Computed values

Q: What does HSE12s give for a neutral vacant Ga site (6-fold site) in Sr3Ni3Ga4 [R3m, no. 160] (30-atom supercell) (remark: doubtful: the average over energy may be far from the value at the Fermi level itself, and can even change the other way)?
A: The density of states within about 0.4 eV of the Fermi energy is 0.407 states/eV per atom.

Task: estimate the v2-sregTM result for Au2Cu [I4/mmm, no. 139].
Answer: density of states within about 0.2 eV of the Fermi energy 0.269 states/eV per atom and average Fermi velocity 10.61 10⁵ m/s